Simulation summary

- Bi5SbS3Te6 in Cm, sheet, 2 layers: r²SCAN+D3(BJ) mean distance to the nearest neighbour 2.931 Å, height between the outermost atoms 17.93 Å, mean spacing of the layers 10.26 Å
- Mo3NbSSe7 in No. 156: rVV10 density of states within about 0.4 eV of the Fermi level 0.234 states/eV per atom
- MnCd4S5 in No. 82, Se-on-S substitution (next to 3 Cd and 1 Mn), 1 out of 15: HSE06 hybrid DFT theoretical widest gap near the Fermi level 1.915 eV, theoretical gap between filled and empty levels 1.915 eV, net spin moment of the cell 15 μB, largest spin moment on one atom 4.454 μB
- Ti3NbO8 in No. 25: HSEsol density of states within about 0.4 eV of the Fermi level 0.274 states/eV per atom